Formula & Case & Method & Remark & Electric quadrupole coupling constant C_Q of the O-17 nucleus [MHz] \\
\hline
amorphous InGaZnO4 cooled from the melt at 270 K/ps & O atom (bonded to 3 In and 2 Zn at 2.08 to 2.43 Å), non-defective cell, melt-quench realization 7 & LAK on r²SCAN geometries & such values missed their lab check; a learned potential made the glass & 1.75 \\